Calculated properties

transition-state theory on rev-vdW-DF2//r2SCAN+rVV10 gives the reaction NH3(g) → NH2* + H* (dissociative adsorption) at the two atoms of one dimer (bare Si and bare Si) on otherwise H-passivated Si(001)-2×1 surface (A = 2.36 nm² per surface cell) (remark: r2SCAN+rVV10 missed its lab check on barriers) a log10 of the rate of crossing the barrier in s⁻¹ (from the gas at 1 Torr, per free site, 1000 °C) of 4.6, a log10 of the rate constant of crossing the barrier in s⁻¹ (from the adsorbed state, 400 °C) of 8.3, a log10 of the rate constant of crossing the barrier in s⁻¹ (from the adsorbed state, 600 °C) of 9.3, a log10 of the rate constant of crossing the barrier in s⁻¹ (from the adsorbed state, 800 °C) of 10.0 and a log10 of the rate constant of crossing the barrier in s⁻¹ (from the adsorbed state, 1000 °C) of 10.5. optB88-vdW//r2SCAN+rVV10 gives the reaction [C5H4N]* + HfCl4 → Cl* + [C5H4N]HfCl3* at a full inhibitor layer of pyridine (bound by pyridine → C5H4N* + ½ H2; 4.7 per nm²) on bare W(110) (1.48 nm² cell) (remark: not checked against measurements; a higher saddle may lie on the way) an activation barrier (from the adsorbed state) of 1.53 eV.